tetragonal CSe2 (space group P4_2/mnm, no. 136), at 6 GPa
functional: rev-vdW-DF2
remark: doubtful
harmonic average of the effective mass of holes over crystal directions: 0.416 mₑ

monoclinic In2ZrBr2I4 (space group C2/m, no. 12)
functional: PBEsol
remark: doubtful
harmonic average of the effective mass of holes over crystal directions: 0.601 mₑ